DFT results

## SiO2 on the polar faces of 4H-SiC, Si atom (bonded to 3 O at 1.61 to 1.62 Å and 1 C at 1.88 Å; 1.2 Å into the amorphous SiO2 from the interface at the C face (000-1) of 4H-SiC) in a stack
DFT-HSE06 results
remark: one small model of the interface
ground-state intrinsic atomic orbital (IAO) charge on the silicon atom: 1.65 e

## model of the nitrided Si(110)–SiO2 interface, Si atom (bonded to 3 Si at 2.30 to 2.33 Å; 0.0 Å from the defect's centre; 1.1 Å into the Si from the interface) at a Si dangling bond (backed by three Si, a centre of the Pb family) (charge +1; 1.1 Å into the Si from the interface) in a stack
DFT-HSE06 results
remark: one small model of the interface
ground-state intrinsic atomic orbital (IAO) charge on the silicon atom: 0.13 e